1. single F-for-O substitution in an amorphous oxide with cation composition In:Ga:Zn = 3:2:1, E_F = E_CBM, chemical potentials from ½F2 and ½O2, O site with bonds of 1.87 Å to Ga, 2.04 and 2.09 Å to Zn and 2.10 Å to In before substitution: r2SCAN (remark: a learned potential made the glass; not checked against measurements; one site in one model; in a larger cell the conduction band may take its electrons) formation energy (charge -1) 1.50 eV
2. interstitial H in amorphous In-Ga-Zn oxide (In:Ga:Zn = 2:2:1), charge -1, with H bonded to In at 1.87 Å, In at 2.03 Å, and 2.55 Å from the nearest O: r2SCAN (remark: a learned potential made the glass; this method's wavenumbers just missed their lab check) highest harmonic wavenumber of H 1449 cm-1, Bader charge of H -0.47 e
3. product complex of the gas-phase ligand exchange Ru(Me-amd)2(CO)2 + Si2H6 → RuH(Me-amd)(CO)2 + CH3NC(CH3)N(CH3)SiH2SiH3, singlet; Me-amd: N,N'-dimethylacetamidinate: ωB97X-D3(BJ) Ru-N distance (bond that the reaction breaks) 3.94 Å, Ru-N Mayer bond order (bond that the reaction breaks) 0.00, Si-H distance (bond that the reaction breaks) 4.14 Å, Si-H Mayer bond order (bond that the reaction breaks) 0.00, Ru-H distance (bond that the reaction forms) 1.60 Å, Ru-H Mayer bond order (bond that the reaction forms) 0.88
4. Kr + Ru system (two neutral atoms in free space), unrestricted formalism, lowest electronic state obtained: scalar-relativistic r2SCAN (remark: spin-contaminated, so the true ground state's may differ) net number of unpaired spins (0.3 Å apart) 0.00
5. T-phase (P42/nmc) HfO2 (001) film with 6 layers of metal ions and vacuum on both sides, reference cell for hkl: 3.6 × 3.6 × 5.2 Å, O → NH substitutions per face: 2 per 25 Å²: PBEsol on r2SCAN+rVV10 geometries (remark: not checked against measurements) energy of the crystal that it was cut from relative to the bulk monoclinic (P21/c) phase 134.8 meV per cation
6. clean Pt(111) surface, one impact of a neutral 6.8 eV Xe atom, incident angle 30° (0° = normal), undeflected path 1.91 Å from one Pt and 0.58 Å from a second, both in the topmost layer, sample at 0 K, frame with the highest force on the projectile: RPBE on r2SCAN geometries (remark: not checked against measurements; one trajectory, not a mean) potential energy (relative to the slab at rest and the projectile far away) 4.61 eV
7. B-tantala, point defect Na_i: r2SCAN with HSE06 band edges (remark: a lower state may be missing; such peaks were too low in GaN) emission peak if radiative (hole capture at charge 0) 3.30 eV
8. hydroxylated bixbyite Y2O3(111), with 3.1 bridging OH per nm², C atom (in C6H6N; bonded to H and 2 C, and to Y of the surface; one of 2 alike) of the adsorbed product of the step OH* + aniline → NHPh* + H2O, coverage 0.52 per nm²: r2SCAN+rVV10 (remark: the product may have lower forms) bond length C-H 1.09 Å, shortest bond length C-C 1.38 Å, longest bond length C-C 1.43 Å, bond length C-Y (to the surface) 2.87 Å, height above the adsorbate-free surface's top heavy atom 1.3 Å